DFT results

Sc11Ga20RuO48 in P1, triclinic
functional: DFT (r2SCAN)
magnetic moment: 0.01 μB/atom

URhGe (uranium rhodium germanide) in Pnma, orthorhombic
functional: DFT (r2SCAN)
formation energy: -0.74 eV/atom